When Pb12S10SeTe (#12) is calculated with PET-MAD-S 1.6 (machine-learned potential), the formation energy is -0.68 eV per atom.